First-principles data

* bare α-quartz SiO2(0001), closed by siloxane bridges, reaction H2 → H* + H* (dissociative adsorption), 1.44 nm² cell: HSE06-D3(BJ)//r2SCAN+rVV10 (remark: another bond may react more easily; may be largely strain; one edge is a state of the slab's back) calculated band gap of the thin slab with adsorbed products (surface states included) 7.05 eV
* hydrogen-passivated Si(100)-2×1 surface with one hydrogen atom on each dimer atom, etch step (*Si)2(*SiH)Si• + C2F6(g) → (*Si)2(*SiH)SiF + CF3(CF2)(g) (the dangling bond taking F from C2F6), cell area 1.18 nm²: HSE06-D3(BJ)//r2SCAN+rVV10 (remark: its k-points omit Γ, so the gap may be too wide) calculated gap between the highest occupied and lowest unoccupied levels of the thin slab before reaction, including surface states 1.47 eV, E_HOMO − E_vac of the slab before reaction -5.29 eV, pre-reaction lowest unoccupied energy level of the slab with respect to vacuum -3.82 eV, calculated Eg of the thin slab at the TS, surface states included 1.03 eV, calculated thin-slab band gap including surface states after the reaction step and removal of any gaseous product 2.09 eV, top of the slab's occupied states relative to vacuum at the end of the step, with any evolved gas removed -5.70 eV
* Ge(111) with a monolayer of H (one on each outermost Ge atom), etch step Br2(g) → Br (on a further Ge) + Br (on a further Ge), with the surface's Ge-Ge and Ge-Ge parted, and Ge-H formed (the first reaction of Br2 near the Ge-Ge back bond of (*Ge)GeBr3), cell area 1.25 nm²: HSE06-D3(BJ)//r2SCAN+rVV10 (remark: its k-points omit Γ, so the gap may be too wide) calculated gap between the highest occupied and lowest unoccupied levels of the thin slab before reaction, including surface states 1.82 eV, E_HOMO − E_vac of the slab before reaction -5.47 eV, pre-reaction lowest unoccupied energy level of the slab with respect to vacuum -3.65 eV, calculated Eg of the thin slab at the TS, surface states included 0.94 eV, calculated thin-slab band gap including surface states with the products adsorbed 1.41 eV
* hydroxylated α-Al2O3(0001), with 15.3 bridging OH per nm², reaction O-H* + Si(OMe)4 → O-Si(OMe)3* + MeOH (first ligand exchange), 1.37 nm² cell: HSE06-D3(BJ)//r2SCAN+rVV10 calculated gap between the highest occupied and lowest unoccupied levels of the unreacted thin slab (surface states included) 5.60 eV, E_HOMO − E_vac of the slab before the reaction step -6.36 eV, lowest unoccupied energy level of the starting slab with respect to vacuum -0.76 eV, calculated thin-slab band gap including surface states after the reaction and removal of any gaseous product 5.46 eV, top of the slab's occupied states referenced to vacuum after the step once any gaseous product has left -6.10 eV, lowest unoccupied orbital energy of the slab on the vacuum scale after the step, once any gaseous product has left -0.64 eV
* (10-10) face of GaN with one F adsorbed on each topmost Ga site and one H on each topmost N site, etch step *Ga + *NH + HF(g) + HF(g) → *Ga-F + *NH-H + HF(g) (HF splitting its H-F bond over Ga and NH, with a second HF as the proton's relay), cell area 0.99 nm²: HSE06-D3(BJ)//r2SCAN+rVV10 (remark: the product has a lower form) calculated thin-slab band gap including surface states after the reaction step and removal of any gaseous product 3.79 eV, top of the slab's occupied states relative to vacuum at the end of the step, with any evolved gas removed -8.88 eV, lowest unoccupied orbital energy ε_LUMO of the slab relative to E_vac (post-step, any volatile product removed) -5.09 eV
* fluorinated monoclinic ZrO2(-111), with 18.0 F per nm², etch step *ZrF4 + HCl(g) → *ZrF4-Cl + H (on 1 O), where Cl is shared with Zr (HCl splitting its H-Cl bond), at a site with one Zr that starts bonded to O at 1.97, O at 1.99, O at 2.24, F at 2.02, F at 2.07, F at 2.16 and F at 2.36 Å, 1.33 nm² cell: HSE06-D3(BJ)//r2SCAN+rVV10 (remark: the saddle may be that of another motion; the surface is metastable, as it has a lower form) calculated Eg of the thin slab at the TS, surface states included 4.61 eV
* pristine (111) facet of bixbyite-phase In2O3, etch step *OH + *OH → *O + H2O(g) (H2O forming from OH and a neighbouring OH; once the site has reacted with 2 HF), cell area 1.78 nm²: HSE06-D3(BJ)//r2SCAN+rVV10 calculated Eg of the thin slab at the TS, surface states included 2.35 eV, calculated thin-slab band gap including surface states after the reaction step and removal of any gaseous product 2.31 eV, top of the slab's occupied states relative to vacuum at the end of the step, with any evolved gas removed -7.44 eV, lowest unoccupied orbital energy ε_LUMO of the slab relative to E_vac (post-step, any volatile product removed) -5.13 eV
* hydroxylated monoclinic-phase HfO2(001) at 7.6 bridging OH per nm², reaction O-H* + O-InMe2* → (O)2InMe* + CH4 (later ligand exchange; following O-H* + InMe3 → O-InMe2* + CH4; the grafted In is bonded to two O of the surface), cell area 1.06 nm²: HSE06-D3(BJ)//r2SCAN+rVV10 calculated gap between the highest occupied and lowest unoccupied levels of the unreacted thin slab (surface states included) 4.78 eV, E_HOMO − E_vac of the slab before the reaction step -6.63 eV, lowest unoccupied energy level of the starting slab with respect to vacuum -1.85 eV, calculated thin-slab Eg at the TS including surface states 5.35 eV, calculated thin-slab band gap including surface states after the reaction and removal of any gaseous product 5.79 eV, top of the slab's occupied states referenced to vacuum after the step once any gaseous product has left -7.21 eV
* pristine anatase TiO2(101), etch step *OH + *OH → *O + H2O(g) (H2O forming from OH and a neighbouring OH; once the site has reacted with 2 HBr), cell area 1.16 nm²: HSE06-D3(BJ)//r2SCAN+rVV10 (remark: the initial surface may have a lower form) calculated gap between the highest occupied and lowest unoccupied levels of the thin slab before reaction, including surface states 2.82 eV, E_HOMO − E_vac of the slab before reaction -8.01 eV, pre-reaction lowest unoccupied energy level of the slab with respect to vacuum -5.18 eV
* amorphous Si3N4 surface with 4.3 F/nm² and 4.3 NH/nm², etch step (*N)2(*NH)SiF + HF(g) → (*N)(*NH)SiF2 + *NH (HF breaking the Si-N back bond (to *N)), reacting Si: initial d(Si-F) = 1.59 Å, d(Si-N) = 1.69, 1.80, 1.84 Å, 1.80 Å bond broken, 1.16 nm² supercell: HSE06-D3(BJ)//r2SCAN+rVV10 (remark: a ligand bridges two atoms, which the equation doesn't show; its edge-sharing tetrahedra may be unusually reactive; one patch of a glass that a learned potential made; one site of one small amorphous model; the surface is metastable, as it has a lower form) calculated thin-slab band gap including surface states with the products adsorbed 5.12 eV
* bare (110)-oriented rutile SnO2 surface, etch step CF4(g) → CF3 (on 1 O) + F (on 1 Sn) (CF4 breaking its C-F bond), cell area 1.29 nm²: HSE06-D3(BJ)//r2SCAN+rVV10 (remark: sensitive to the slab's thickness) calculated gap between the highest occupied and lowest unoccupied levels of the thin slab before reaction, including surface states 2.37 eV, E_HOMO − E_vac of the slab before reaction -8.66 eV, pre-reaction lowest unoccupied energy level of the slab with respect to vacuum -6.29 eV, calculated Eg of the thin slab at the TS, surface states included 2.38 eV, calculated thin-slab band gap including surface states with the products adsorbed 2.39 eV
* H-terminated Si(001)-(2×1) slab with both in-plane lattice constants changed by −3.0%, neutral Bi atom on Si's site, cell area 2.22 nm²: HSE06-D3(BJ)//r2SCAN+rVV10 (remark: its k-points omit Γ, so the gap may be too wide) calculated gap of the thin slab with its surface states (with Bi in the top atomic layer, without that site's H) 1.55 eV, highest occupied level of the slab (with Bi in the top atomic layer, without that site's H, relative to vacuum) -5.07 eV, lowest unoccupied level of the slab (with Bi in the top atomic layer, without that site's H, relative to vacuum) -3.52 eV
* amorphous Si2N2O with 1.7 NH2, 3.4 OH and 3.4 NH per nm², etch step (*O)2Si(OH)2 + H2O(g) + H2O(g) → (*O)Si(OH)3 + *OH + H2O(g) (H2O breaking the Si-O back bond, with a second H2O as the proton's relay; once the site has reacted with 1 H2O), at the Si that starts bonded to O at 1.61, O at 1.62, O at 1.64 and O at 1.65 Å, whose 1.65 Å bond breaks, 1.18 nm² cell: HSE06-D3(BJ)//r2SCAN+rVV10 (remark: its edge-sharing tetrahedra may be unusually reactive; one patch of a glass that a learned potential made; one site of one small amorphous model; the reference surface relaxed to a lower form; the surface is metastable, as it has a lower form) calculated thin-slab band gap including surface states after the reaction step and removal of any gaseous product 5.29 eV, top of the slab's occupied states relative to vacuum at the end of the step, with any evolved gas removed -6.41 eV, lowest unoccupied orbital energy ε_LUMO of the slab relative to E_vac (post-step, any volatile product removed) -1.11 eV
* 1 ML H on diamond(111), i.e. one H atom per top-layer C atom, etch step (*C)3CH + HF(g) → (*C)2CHF + *CH (HF breaking the C-C back bond), cell area 0.88 nm²: HSE06-D3(BJ)//r2SCAN+rVV10 (remark: its k-points omit Γ, so the gap may be too wide) calculated gap between the highest occupied and lowest unoccupied levels of the thin slab before reaction, including surface states 3.73 eV, E_HOMO − E_vac of the slab before reaction -4.41 eV, pre-reaction lowest unoccupied energy level of the slab with respect to vacuum -0.68 eV, calculated Eg of the thin slab at the TS, surface states included 3.49 eV, calculated thin-slab band gap including surface states with the products adsorbed 3.80 eV
* uncovered AlN (10-10) crystal face, etch step *AlCl2 + HCl(g) → *AlCl2-Cl + H (on 1 N), where Cl is shared with Al (HCl splitting its H-Cl bond; once the site has reacted with 2 HCl), cell area 0.93 nm²: r2SCAN+rVV10 (remark: the reference surface relaxed to a lower form; the site starts with other ligands than the equation's) calculated gap between the highest occupied and lowest unoccupied levels of the thin slab before reaction, including surface states 3.21 eV